PET-OMat-S (machine-learned potential) run on tetragonal Y₂PdInSn₄ [P4/mmm], uniaxial strain ∥ [110]: +3% finished: E_strain = 3.805 meV/atom, uniaxial stress σ (positive in tension) = 1.593 GPa
AM05 run on MnFe3Ni4 [P2/m], -1.5% biaxial strain in the (001) plane finished: magnetization M = 1.39 μB per atom
rev-vdW-DF2 run on CuAl2 [I4/mmm], +1.2% biaxial strain in the (001) plane finished: density of electronic states g(E) within roughly 0.2 eV on either side of the Fermi level = 0.357 states/eV per atom, average band velocity magnitude at E_F = 11.29 10⁵ m/s
SCAN run on hexagonal Mn₆PtAl₂ [P6̄2m], under 10 GPa pressure (remark: doubtful) finished: volume per atom = 11.2 Å³ per atom